Calculated properties

DFT-PBEsol gives thallium hexachlorostannate (space group Fm-3m, no. 225) (+1.5% biaxial strain in the (001) plane) an electron band mass of 0.43 m0.
HSE06+D3(BJ) predicts that C38H40Cl6N6O2S2 (space group P-1) (at 0.5 GPa) (remark: doubtful) has an electron band mass of 1.04 m0.